DFT results

Formula  Space group  System  Functional  Result
SrTa<sub>2</sub>Nb<sub>2</sub>O<sub>6</sub>  No. 123  neutral O vacancy defect (Vac<sub>O</sub>) (3-fold site), supercell of 33 atoms  HSE  density of states within about 0.4 eV of the Fermi level 0.185 states/eV per atom
Ca2Mg3In2  P-1  -  GGA-PBEsol  density of states within about 0.4 eV of the Fermi level 0.554 states/eV per atom
WRu2Zn  Fm-3m  neutral Zn vacancy, 32-atom cell  r²SCAN  density of states within about 0.4 eV of the Fermi level 0.304 states/eV per atom
rutile VO2  P42/mnm  -  MN15-L  density of states within about 0.4 eV of the Fermi level 0.425 states/eV per atom; spin polarisation near the Fermi level 100 %; largest spin moment on one atom 1.256 μB